First-principles data

Co substituting for Si at the coincidence interface of B20 CoSi(001) with TiN(001), most stable site, antisite density one per 0.77 nm², cells matched 4:9 at the surfaces, in-plane twist 0°, TiN strains -2.4% and -2.4% by r²SCAN (remark: an idealized interface, with no sites tried inside the TiN; the host has moments that may be an artifact; the interface was relaxed in a higher electronic state) → d_min(Co-N) at the antisite atom 2.00 Å, minimum Co-Co interatomic distance measured from the antisite atom 2.45 Å, d_min(Co-Si) at the antisite atom 2.62 Å, d_min(Co-Ti) at the antisite atom 2.66 Å, Bader partial charge of the Co antisite defect atom 0.01 e, Hirshfeld-partitioned magnetic moment of the antisite Co 1.44 Bohr magnetons